DFT results

| Crystal | Space group | Case | Functional | Result | experiment |
|---|---|---|---|---|---|
| CBrN | Pmmn | pressurized to 2 GPa | HSE06+D3 | lattice constant a 3.763 Å; lattice constant b 5.563 Å; lattice constant c 5.653 Å; density 2.972 g/cm³; mean distance to the nearest neighbour 1.361 Å; shortest distance from N to its first shell of neighbours 1.156 Å | CBrN (Pmmn) at ambient pressure: density 2.015 g/cm³ (293 K) |
| Cd3Hg2Se2Te3 | R3m | - | AM05 | formation energy -0.35 eV per atom | - |